Computed values

Task: estimate the rVV10 result for VWSe3Te (space group P3m1).
Answer: magnetic moment per atom 0.16 Bohr magnetons per atom

Task: estimate the PBEsol+SOC result for intermetallic Fe4Ir (space group I4/m).
Answer: magnetic moment per atom 2.17 Bohr magnetons per atom

Task: estimate the HISS result for AgMnO2 (space group C2/m) (+2% biaxial strain in the (100) plane) (remark: not the ground state).
Answer: magnetic moment per atom 1.00 Bohr magnetons per atom

Q: What does r²SCAN give for TiNbMo2O6 (space group R3)?
A: The magnetic moment per atom is 0.30 Bohr magnetons per atom.